Calculated properties

| Crystal | Symmetry | Case | Theory | Remark | Computed band gap [eV] | measured |
|---|---|---|---|---|---|---|
| BaSrIrGa | R3m | - | HSEsol | - | 0.00 | - |
| fluorite-type SrCl2 | Fm-3m | +2.4% biaxial strain in the (111) plane | DFT-PBEsol | - | 5.16 | unstrained SrCl2 (Fm-3m): band gap 7.5 eV |
| Cs2RbNbSe3Te | Cm | - | DFT-PBEsol | - | 1.81 | - |
| HfTi2Te6 | P-31m | -1% biaxial strain in the (0001) plane | HSE06+D3(BJ) | - | 0.00 | - |
| KICl2 | P63/mmc | - | DFT (LDA) | - | 1.83 | - |
| AuNi | Pm-3m | - | DFT-PBEsol | - | 0.00 | - |
| AgAl3As2Te2 | P-4m2 | +1.6% biaxial strain parallel to (100), zero out-of-plane strain | DFT-HSE06 | - | 1.47 | - |
| Sr3BaS4 | P4/mmm | - | ωB97X | - | 7.94 | - |
| CsLi2AsBr6 | R-3 | - | SCAN0 | - | 4.79 | - |
| Al3NP2 | P3m1 | at 20 gigapascals | DFT-PBEsol | - | 0.00 | - |
| KBiTi2O6 | P4mm | - | vdW-DF3-opt1 | - | 2.30 | K0.5Bi0.5TiO3 (alloy, P4mm): optical gap 3.01 eV (ceramic, direct, (αhν)^2 plot, UV-visible Tauc plot) |
| Pt2AuAl | P4/mmm | fixed Pt2CuAl cell | HSE12 | - | 0.00 | - |
| Mg2C3 | C2/m | - | DFT-HSE06 | - | 2.35 | - |
| BaMg2P2O8 | P-3 | fixed SrMg2P2O8 cell | DFT-HSE06 | - | 6.82 | - |
| LaPt2Al2 | P4/mmm | on the lattice of LaPt2Zn2 | DFT-PBEsol | - | 0.00 | - |
| CdLa2SiO6 | R-3 | - | sX-LDA | - | 5.37 | - |
| SnCdSe2 | P-4m2 | - | MN15-L | doubtful: the gap is so narrow that the bands may be crossed or inverted | 0.13 | - |
| La2MnCoSi6 | Amm2 | - | DFT-HSE06 | - | 0.00 | - |
| HfTiSnO6 | P312 | at 3 gigapascals | DFT-HSE06 | - | 3.71 | - |
| ZrTi | P-3m1 | 2:2 superlattice | HSE12 | - | 0.00 | - |
| W3Ta | P4/mmm | - | DFT (LDA) | - | 0.00 | - |
| BaCuAuF6 | C2 | - | DFT-r2SCAN | doubtful | 0.91 | - |
| CrCu5 | Cmmm | - | DFT-r2SCAN | not the ground state | 0.00 | - |
| MoAl | Fd-3m | - | HSEsol | - | 0.00 | - |